DFT results

MACE-MPA-0+D3(BJ) (machine-learned potential) predicts that ordered Mg0.5Zn0.5O (R-3m, no. 166) (ordered R-3m structure with 50% unlike-atom pairs) has a volume of 9.6 Å3/atom.

DFT-PBEsol predicts that SbGaPAs (Pmm2) (remark: without LO-TO splitting) has a highest phonon wavenumber at q = 0 (without LO–TO splitting) of 314 cm^-1.